Task: estimate the DFT-PBE result for a (11-20)-oriented surface of ZnO (4.9 Å slab).
Answer: ionization potential (IP) 6.04 eV
Experimentally, ZnO (P63mc) has an ionisation energy of 7.7 eV (hole-blocking layer, quoted as HOMO level).

Q: What does PBEsol+D3 give for a (3 1 1)-oriented surface of SrB6 (Pm-3m) (5.0 Å slab)?
A: The ionization potential (IP) is 3.52 eV.

Task: estimate the DFT (LDA) result for a (11-20)-oriented surface of ordered CuIn0.5Al0.5Se2 (P-3m1) (3.9 Å slab).
Answer: ionization potential (IP) 5.83 eV

Q: What does DFT-PBE give for a (1 1 0)-oriented surface of AlAs (10.0 Å slab)?
A: The ionization potential (IP) is 5.20 eV.
Experiment gives AlAs (F-43m) an ionisation energy of 6 eV.

Task: estimate the DFT-PBE result for a (1 1 0)-oriented surface of KTlI2 (P4/mmm) (9.2 Å slab).
Answer: ionization potential (IP) 5.18 eV

Q: What does DFT-PBE give for a (0 0 1)-oriented surface of scheelite-type AgReO4 (8.7 Å slab)?
A: The ionization potential (IP) is 7.50 eV.

Q: What does PW91 give for a (0 0 1)-oriented surface of stishovite (SiO2) (4.0 Å slab)?
A: The ionization potential (IP) is 6.98 eV.
Measurements on SiO2 (amorphous) find an ionisation energy of 9.4 eV.

Task: estimate the r2SCAN+D3(BJ)-ATM result for a (11-20)-oriented surface of ordered Ga0.6Al0.4P0.8As0.2 (R3m) (3.9 Å slab).
Answer: ionization potential (IP) 5.95 eV

Q: What does DFT (LDA) give for a sheet of WMoTe4 (C2/m) (1 layer)?
A: The ionization potential (IP) is 4.93 eV.

Q: What does DFT-PBEsol give for the (010) surface of Ga4AsSb3 (Cm) (8.5 Å film)?
A: The ionization potential (IP) is 4.64 eV.

Q: What does r2SCAN+D3(BJ) give for a (0 1 0)-oriented surface of SrCl2 (Pnnm) (10.0 Å slab)?
A: The ionization potential (IP) is 7.86 eV.

Task: estimate the rev-vdW-DF2 result for a sheet of NbWReS6 (Cm) (layer count 1).
Answer: ionization potential (IP) 5.93 eV